First-principles data

Compound & Symmetry & Case & expt. & Functional & Remark & Result \\
\hline
rhombohedral intermetallic Pt$_2$Sn$_3$ & R$\bar{3}$c & Bi-for-Sn substitution (Bi$_\text{Sn}$), 1/18 substitution & - & r2SCAN meta-GGA & - & electronic density of states near the Fermi level (within about 0.4 eV) 0.380 states/eV per atom \\
demicheleite-(Cl) (bismuth sulfochloride) & Pnma & - & band gap = 1.89 eV (SbSI type) & GW (G₀W₀@r²SCAN) & - & calculated largest energy gap near the Fermi level 2.715 eV; calculated HOMO-LUMO energy gap ΔE$_{HL}$ 2.715 eV \\
tetragonal intermetallic TaRh$_8$ & I4/mmm & - & - & r2SCAN meta-GGA & - & electronic density of states near the Fermi level (within about 0.2 eV) 1.057 states/eV per atom \\
tetragonal intermetallic NbPd$_7$ & I4/mmm & - & - & PET-MAD-S 1.6 (machine-learned potential) & - & lowest zone-centre optic mode frequency (negative when imaginary) 100.7 1/cm \\
monoclinic CaGePPdRh & C2 & - & - & DFT (PBEsol) & - & electronic density of states near the Fermi level (within about 0.4 eV) 0.576 states/eV per atom; mixing enthalpy with respect to I4mm CaRh$_2$GeP and I4mm CaPd$_2$GeP 36.44 meV atom⁻¹ \\
AgMn2AsTe4 & I-42m & - & - & HSE06 hybrid DFT & not the ground state & largest local magnetic moment (spin contribution) 4.438 μ_B \\
rhombohedral lanthanum tungsten carbide LaW$_{17}$C$_{18}$ & R3m & - & - & r2SCAN meta-GGA & - & electronic density of states near the Fermi level (within about 0.4 eV) 0.281 states/eV per atom \\
rhombohedral nickel gallium oxide NiGaO$_3$(110) surface & R$\bar{3}$ & 8.0 Å thick layer & - & HSE03 & doubtful: it includes the strain energy of another functional's geometry & γ$_{surf}$ 1.3 J/m2 \\
Bi2Te3-type In2Te3 & R-3m & Ta substituting for In, 1 in 14 & - & DFT-LDA & - & electronic density of states near the Fermi level (within about 0.4 eV) 0.325 states/eV per atom \\
Pd2Au8Al & P-1 & neutral Pd vacancy, 33-atom cell & - & HISS & - & electronic density of states near the Fermi level (within about 0.4 eV) 0.265 states/eV per atom \\
monoclinic Ag$_3$Br$_4$Cl & Cm & - & - & HSE06 hybrid DFT & doubtful: it includes the strain energy of another functional's geometry & formation energy per atom -0.4 eV atom⁻¹ \\
tetragonal magnesium zirconium nitride MgZr$_3$N$_4$(100) surface & I4/mmm & 11.3 Å thick layer & - & vdW-DF3-opt1 & - & electronic density of states near the Fermi level (within about 0.2 eV) 0.271 states/eV per atom \\
Hf2Mn3Ga & R-3m & neutral Ga-on-Hf antisite, 24-atom cell, from the pure elements & - & DFT (PBEsol) & - & formation energy 0.9 eV \\
A15 AuV$_3$ & Pm$\bar{3}$n & Na-for-Au substitution (Na$_\text{Au}$), 1/8 substitution & - & r²SCAN+SOC & - & electronic density of states near the Fermi level (within about 0.4 eV) 1.308 states/eV per atom \\
TiMo & Pmmn & (010) surface, 14.1 Å film & - & r2SCAN meta-GGA & - & average nearest-neighbor distance 2.619 angstrom; film thickness t from the outermost nuclear positions 12.57 angstrom; shortest interatomic distance 2.402 angstrom \\
tetragonal intermetallic MgRh$_5$Zn$_4$ & P4/mmm & - & - & PET-OMAD-S (machine-learned potential) & - & Voigt–Reuss–Hill shear modulus 77.52 GPa; E$_{VRH}$ 201.9 GPa; single-crystal elastic constant C11 235.5 GPa; single-crystal elastic constant C12 139.1 GPa; single-crystal elastic constant C13 138.0 GPa; single-crystal elastic constant C33 229.5 GPa \\
ZrSnS4 & Pmn21 & sheet, 2 layers & - & rev-vdW-DF2 & doubtful: the gap is so narrow that the bands may be inverted & reciprocal of the direction-averaged inverse hole effective mass 0.339 m0 \\
monoclinic intermetallic Sr$_2$In$_3$Bi$_2$(110) surface & C2/m & 4.7 Å thick layer & - & HSE06 hybrid DFT & doubtful & electronic density of states near the Fermi level (within about 0.2 eV) 0.331 states/eV per atom \\
intermetallic Rh$_2$Pd$_3$ & - & (0001) film, roughly 11 Å in thickness, corresponding to a {111} face of the cubic parent & - & r2SCAN meta-GGA & - & calculated E$_{gap}$ 0.0 eV \\
orthorhombic mercury tin selenide HgSnSe & Cmme & neutral Sn vacancy (V$_\text{Sn}$), 24-atom supercell & - & DFT-LDA & - & electronic density of states near the Fermi level (within about 0.4 eV) 0.287 states/eV per atom \\
rhombohedral magnesium boride MgB(11$\bar{2}$0) surface & R$\bar{3}$m & 6.2 Å thick layer & - & r2SCAN meta-GGA & doubtful & electronic density of states near the Fermi level (within about 0.2 eV) 0.310 states/eV per atom \\
Au2InSn & - & (100) film, about 8 Å thick ({11-20} on the underlying hexagonal axes), with Bi for the outermost In & - & rVV10 & - & calculated E$_{gap}$ 0.0 eV \\
trigonal SSe$_7$Ta$_2$W$_2$ & P3m1 & neutral antisite Se on the Ta sublattice (Se$_\text{Ta}$) (site 2 of 2), 36-atom supercell & - & r²SCAN+D3(BJ) & - & electronic density of states near the Fermi level (within about 0.4 eV) 0.235 states/eV per atom \\
monoclinic S$_4$SeSr$_6$Te & C2/m & - & - & HSE06 hybrid DFT & - & average distance from S to its 6 nearest neighbors 3.066 angstrom; average distance from Te to its 6 nearest neighbors 3.215 angstrom \\
orthorhombic intermetallic Ba$_2$SnBi$_2$ & Immm & - & - & mBEEF & doubtful: it includes the strain energy of another functional's geometry & formation energy per atom -0.8 eV atom⁻¹ \\
rock-salt ZrN & Fm-3m & - & - & DFT (PBEsol) & - & electronic density of states near the Fermi level (within about 0.4 eV) 0.314 states/eV per atom \\
hexagonal intermetallic Ag$_5$Al(10$\bar{1}$0) surface & P$\bar{6}$2m & 4.3 Å thick layer & - & r2SCAN meta-GGA & - & average nearest-neighbor distance 2.776 angstrom; film thickness t from the outermost nuclear positions 2.776 angstrom; shortest interatomic distance 2.757 angstrom \\
tetragonal vanadium phosphide V$_3$P & I$\bar{4}$ & neutral C in an interstitial position (C$_\text{i}$), relative to the pure elements, supercell of 32 atoms & - & r²SCAN-L & doubtful: it includes the strain energy of another functional's geometry & formation energy 1.1 eV \\
monoclinic ClI$_3$In$_2$RbTl & Pm & - & - & DFT (PBEsol) & - & ρ$_{calc}$ 4.865 g/cm3; average nearest-neighbor distance 3.250 angstrom; lattice constant a 8.336 angstrom; unit-cell edge length b 4.850 angstrom; lattice constant c 8.345 angstrom; interaxial angle β in the conventional cell 108.8 degrees \\
orthorhombic copper germanate & - & P-for-O substitution (P$_\text{O}$) (3-fold site), 1/24 substitution & - & optB88-vdW & not the ground state; doubtful & total spin magnetic moment of the cell 3 μ_B \\
Sb4As2S3 & C2/m & - & - & SevenNet-l3i5 (machine-learned potential) & doubtful: it relaxed to a cell whose proportions differ from the given one's by over 8% & formation energy per atom -0.1 eV atom⁻¹ \\
trigonal AuIrRhZn$_3$Zr$_3$ & P3 & Li-for-Zn substitution (Li$_\text{Zn}$), 1/9 substitution & - & HSE06 hybrid DFT & - & electronic density of states near the Fermi level (within about 0.4 eV) 0.500 states/eV per atom \\